HSE06 predicts that the complex formed by Hf at the Al position and Hf at the Al position (HfAl–HfAl) in wurtzite AlN in #186 (most stable geometry for each charge state) (remark: the spin is unsure; it may have changed its form; not checked against measurements) has a transition level above the valence band top at -2% biaxial strain in the (001) plane (+1/0) of 4.708 eV.
HSE06 predicts that the complex formed by an interstitial Cu atom and Ba at the Hf position (Cuᵢ–Ba_Hf) in monoclinic HfO₂ (most stable geometry for each charge state) (remark: it may have changed its form; not checked against measurements) has a transition level above the valence band top at -2% biaxial strain in the (001) plane (-1/-3) of 5.405 eV.